According to r²SCAN, GaNbO4 [I41md] has a magnitude of e²qQ/h at the Nb site of 32.8 MHz and a highest NQR transition frequency for Nb of 5.15 MHz.
At the r²SCAN+rVV10 level, NaNpPo2 [R-3m] shows a μ_0M_s of 0.33 T.
According to r²SCAN shifted to the HSE06 gap, Ba3Cu2Fe2O5Se2 [I4/mmm] has a theoretical offset of the absorption onset above the band gap of 0.20 eV, a direct absorption onset at α = 10 μm⁻¹ of 3.28 eV, an α at 589 nm (direct transitions only) of 1.4 per μm and an ideal solar cell efficiency for a 0.5 μm thick absorber with direct absorption only of 23.7 %.
According to HSE, Sc(OH)2Cl [P21/m] has a theoretical E_g (direct) of 5.11 eV and a theoretical SOC-corrected band gap of 5.10 eV.
According to r²SCAN, Ca2Ir2In3Al [Cm] has a reflectance at 450 nm of 46 %, a reflectance at 550 nm of 50 %, a reflectance at 633 nm of 51 % and a reflectance at 650 nm of 52 %.
According to r²SCAN, NiPtAu2 [R3m] has a theoretical bandgap of 0.0 eV.
According to r²SCAN, SrCd2Ge2 [I4/mmm] has a germanium electric field gradient (V_zz) of 7.35 ×10²¹ V/m², a quadrupole asymmetry parameter for germanium of 0.00, a magnitude of e²qQ/h at the Ge site of 34.8 MHz and a highest NQR transition frequency for Ge of 5.80 MHz.
At the r²SCAN level, Mn2Pd9Al [P4/mmm] shows a manganese electric field gradient (V_zz) of 0.16 ×10²¹ V/m², a quadrupole asymmetry parameter for manganese of 0.00, a magnitude of e²qQ/h at the Mn site of 1.25 MHz, a highest NQR transition frequency for Mn of 0.375 MHz, an aluminum electric field gradient (V_zz) of -0.25 ×10²¹ V/m² and a quadrupole asymmetry parameter for aluminum of 0.00.
According to r²SCAN+rVV10, C4H24B2MgN4 [P21212] has an energy above hull (E_hull) of 162 meV/atom, an E_coh of 3.71 eV/atom and a calculated density of 1.10 g cm⁻³.
At the r²SCAN level, Ir2Zn5Ga [Immm] shows a mean Bader charge on iridium atoms of -1.14 e, a mean Bader charge on zinc atoms of 0.33 e and a mean Bader charge on gallium atoms of 0.61 e.
At the r²SCAN level, Cs3ReF8 [P63mc] shows a distance between the nearest rhenium and fluorine atoms of 1.94 Å and a distance between the nearest cesium and fluorine atoms of 2.99 Å.
At the r²SCAN level, Na3Np3SnS8 [R-3m] shows a neptunium site moment of 3.53 μ_B and a tin site moment of 0.04 μ_B.